DFT results

With r²SCAN, we obtain for Ni₂Ru₄Sc₃Hf₃ [I4/mmm] a DOS near EF (about ±0.4 eV) of 0.405 states/eV per atom, an isotropic shear modulus μ (Hill approximation) of 81.84 GPa, a Hill-averaged Young's modulus of 210.9 GPa, a maximum zone-centre vibrational frequency of the computational cell of 294.3 cm⁻¹, a Sc₃Ru₂Ni–Hf₃Ru₂Ni mixing energy (P4/mmm endmembers as reference) of -51.11 meV/atom and a polycrystalline Poisson's ratio ν (Hill average) of 0.289. With r²SCAN, we obtain for a Sc dopant on a Sr site (site 3 of 4) in ordered Sr₀.₇Ca₀.₃ [C2/m] (2.86% Sc-doped) a DOS near EF (about ±0.4 eV) of 1.231 states/eV per atom. Calculations on a neutral In monovacancy in ordered Mg₃In₀.₅Al₀.₅ [P4/mmm] (32-atom host supercell) with GGA-PBEsol yield a DOS near EF (about ±0.4 eV) of 0.400 states/eV per atom. With DFT-LDA, we obtain for neutral C in an interstitial position in In₄Ag [I4/mmm] (25-atom host supercell) (remark: doubtful) a DOS near EF (about ±0.4 eV) of 0.389 states/eV per atom.